DFT results

Co3Ge (Pm-3m) | PET-OMat-S (machine-learned potential) (remark: without LO-TO splitting) | highest optical phonon frequency at Γ: 262 cm-1
FO2Pt (C222_1) | vdW-DF-C09 (remark: doubtful: it relaxed to a cell whose proportions differ from the given one's by over 8%) | density of electronic states g(E) within roughly 0.2 eV on either side of the Fermi level: 0.530 states/eV per atom
HfZrV2Sn2 (Cmcm) | HSE03 | calculated energy band gap: 0.00 eV
Ba2ScRuO6 (Fm-3m) | LDA (remark: not the ground state) | magnetic moment: 0.19 Bohr magnetons per atom
Au10CoNi (I4/mmm) | PET-OMat-S (machine-learned potential) (remark: not the ground state) | B_0: 136 GPa
CSi7Sn2 (R3m) | r²SCAN | average volume per atom: 20.6 Å3/atom
Ag2AuCs4CuTe4 (Imm2) | MACE-MPA-0 (machine-learned potential) | polycrystalline shear wave velocity: 1.520 km/s | Debye temperature (elastic): 150.0 K
CaN4Si2Zn (I-4) | PBEsol (remark: doubtful) | orientationally averaged effective hole mass (harmonic average): 3.112 m_e
Au2Ba2CoO2Se2 (I4/mmm), lattice fixed to that of Ba2Ag2CoO2Se2 | HSE06 | maximum site-projected spin moment: 2.717 Bohr magnetons
CdS3Zn2 (Cc), external pressure of 4 GPa | r²SCAN | total (electronic + ionic) dielectric constant: 8.3
Mn2RhB2 (Cmmm) | MACE-MPA-0 (machine-learned potential) (remark: doubtful: it relaxed to a cell whose proportions differ from the given one's by over 8%) | average volume per atom: 9.4 Å3/atom
Ag5InSr (I-4m2) | r²SCAN | lattice constant a: 7.270 Å | cell parameter along the c axis: 5.558 Å | mass per unit volume: 8.386 g/cm³ | mean nearest-neighbour distance: 2.840 Å